DFT results

With r²SCAN+rVV10, we obtain for Co_3 cluster on monolayer WS$_{2}$ (minimum-energy piled-up or vertical arrangement) a minimum Co–Co distance within the cluster of 2.27 Å, a d$_{min}$ to surface S of 2.07 Å, a Bader charge transfer from the cluster to the support (positive when the cluster loses electrons) of 0.77 e, a sum of the Hirshfeld spin moments of the cluster atoms of 5.0 μ_B and a binding energy of the cluster to the surface, relative to the free cluster in the same frozen geometry (positive if bound) of 3.35 eV.
Calculations on a 5-atom Co cluster on bare θ-TaN(0001), ending in Ta (lowest flat-lying form) with DFT-PBEsol yield a minimum Co–Co distance within the cluster of 2.48 Å, a d$_{min}$ to surface Ta of 2.39 Å, a Bader charge transfer from the cluster to the support (positive when the cluster loses electrons) of -2.22 e, a sum of the Hirshfeld spin moments of the cluster atoms of 5.2 μ_B and a binding energy of the cluster to the surface, relative to the free cluster in the same frozen geometry (positive if bound) of 17.20 eV.
Calculations on an adsorbed cobalt cluster of 4 atoms on clean ZrN(100) (minimum-energy piled-up or vertical arrangement) with r²SCAN+rVV10 yield a minimum Co–Co distance within the cluster of 2.22 Å, a d$_{min}$ to surface N of 1.88 Å, a Bader charge transfer from the cluster to the support (positive when the cluster loses electrons) of -0.86 e, a sum of the Hirshfeld spin moments of the cluster atoms of 6.9 μ_B and a binding energy of the cluster to the surface, relative to the free cluster in the same frozen geometry (positive if bound) of 7.57 eV.
With r²SCAN+rVV10, we obtain for a 5-atom Co cluster on Ag(111) (lowest heaped or upright form) a minimum Co–Co distance within the cluster of 2.23 Å, a d$_{min}$ to surface Ag of 2.61 Å, a Bader charge transfer from the cluster to the support (positive when the cluster loses electrons) of 0.54 e, a sum of the Hirshfeld spin moments of the cluster atoms of 10.5 μ_B and a binding energy of the cluster to the surface, relative to the free cluster in the same frozen geometry (positive if bound) of 6.14 eV.
Calculations on a 4-atom Co cluster on TiN(111) terminated by a complete F layer at the positions of the next N layer (minimum-energy piled-up or vertical arrangement) with r²SCAN+rVV10 (remark: an idealized termination) yield a minimum Co–Co distance within the cluster of 2.23 Å, a d$_{min}$ to surface F of 2.05 Å, a Bader charge transfer from the cluster to the support (positive when the cluster loses electrons) of 0.53 e, a sum of the Hirshfeld spin moments of the cluster atoms of 9.4 μ_B and a binding energy of the cluster to the surface, relative to the free cluster in the same frozen geometry (positive if bound) of 0.98 eV.
Calculations on a 6-atom Co cluster on bare β-Si3N4(0001) (lowest flat-lying form) with r²SCAN+rVV10 (remark: the surface is metastable, as it has a lower form) yield a minimum Co–Co distance within the cluster of 2.29 Å, a d$_{min}$ to surface N of 1.88 Å, a Bader charge transfer from the cluster to the support (positive when the cluster loses electrons) of 2.66 e, a sum of the Hirshfeld spin moments of the cluster atoms of 13.1 μ_B and a binding energy of the cluster to the surface, relative to the free cluster in the same frozen geometry (positive if bound) of 18.33 eV.
Calculations on a 4-atom Co cluster on monolayer 1T-HfS2 (lowest heaped or upright form) with r²SCAN+rVV10 yield a minimum Co–Co distance within the cluster of 2.33 Å, a d$_{min}$ to surface S of 2.15 Å, a Bader charge transfer from the cluster to the support (positive when the cluster loses electrons) of 0.97 e, a sum of the Hirshfeld spin moments of the cluster atoms of 6.5 μ_B and a binding energy of the cluster to the surface, relative to the free cluster in the same frozen geometry (positive if bound) of 5.97 eV.
Calculations on an adsorbed cobalt cluster of 3 atoms on clean NiAl(110) (energetically preferred flat adsorption geometry) with r²SCAN+rVV10 yield a minimum Co–Co distance within the cluster of 2.39 Å, a d$_{min}$ to surface Ni of 2.31 Å, a Bader charge transfer from the cluster to the support (positive when the cluster loses electrons) of -0.98 e, a sum of the Hirshfeld spin moments of the cluster atoms of 6.0 μ_B and a binding energy of the cluster to the surface, relative to the free cluster in the same frozen geometry (positive if bound) of 7.63 eV.
With r²SCAN+rVV10, we obtain for a 4-atom Co cluster on α-cristobalite SiO2(101) with 4.9 F per nm² (lowest flat-lying form) (remark: the flat form isn't level) a minimum Co–Co distance within the cluster of 2.23 Å, a d$_{min}$ to surface O of 1.96 Å, a Bader charge transfer from the cluster to the support (positive when the cluster loses electrons) of 0.79 e, a sum of the Hirshfeld spin moments of the cluster atoms of 8.0 μ_B and a binding energy of the cluster to the surface, relative to the free cluster in the same frozen geometry (positive if bound) of 1.12 eV.
Calculations on a 5-atom Co cluster on Ru(0001), with a quarter layer of O in hcp hollows (2×2) (lowest heaped or upright form) with r²SCAN+rVV10 (remark: the slab's magnetism may be an artefact) yield a minimum Co–Co distance within the cluster of 2.22 Å, a d$_{min}$ to surface O of 1.92 Å, a Bader charge transfer from the cluster to the support (positive when the cluster loses electrons) of 1.29 e, a sum of the Hirshfeld spin moments of the cluster atoms of 10.3 μ_B and a binding energy of the cluster to the surface, relative to the free cluster in the same frozen geometry (positive if bound) of 9.50 eV.
With r²SCAN+rVV10, we obtain for a 5-atom Co cluster on the bare, p(2×2)-reconstructed Si(100) surface with buckled dimers (minimum-energy piled-up or vertical arrangement) (remark: an atom lies within the surface; its magnetic state differs between methods) a minimum Co–Co distance within the cluster of 2.32 Å, a d$_{min}$ to surface Si of 2.18 Å, a sum of the Hirshfeld spin moments of the cluster atoms of 6.0 μ_B and a binding energy of the cluster to the surface, relative to the free cluster in the same frozen geometry (positive if bound) of 13.37 eV.
With DFT-PBEsol, we obtain for adsorbed Co cluster of size n = 5 on Ti(0001) (minimum-energy piled-up or vertical arrangement) (remark: includes a change of the slab's own moment; the program warned about an electronic state; the slab's magnetism may be an artefact) a minimum Co–Co distance within the cluster of 2.23 Å, a d$_{min}$ to surface Ti of 2.22 Å, a sum of the Hirshfeld spin moments of the cluster atoms of 3.3 μ_B and a binding energy of the cluster to the surface, relative to the free cluster in the same frozen geometry (positive if bound) of 15.28 eV.